DFT results

Ge₄H, free-standing 2D crystal, H → F in the outermost H layer by WC -> theoretical band-gap energy 0.19 eV
PbSnO₂ (Imma), (110) facet, film thickness 5.9 Å by HSE06@PBE -> theoretical band-gap energy 1.87 eV
Ta2W2C3N (Fmm2) by WC -> theoretical band-gap energy 0.00 eV
tetragonal BaWO₄, (001) facet, film thickness 6.5 Å by HSE06@PBE -> theoretical band-gap energy 6.38 eV